Simulation summary

Task: estimate the HSE06 result for Be at the Si position (Be_Si) in α-quartz SiO2 (P3_221, No. 154).
Answer: zero-phonon energy for electron capture at a centre of charge -1 4.39 eV, relaxation energy for electron capture in charge state -1 1.59 eV, average phonon energy ⟨ħω⟩ for electron trapping at a defect of charge -1 98 meV, lower limit of the Huang-Rhys parameter for electron capture at q = -1 16.1, classical barrier for nonradiative electron capture in the -1 charge state 1.24 eV and PL band maximum ħω_max for radiative capture of a CBM electron in charge state -1 2.81 eV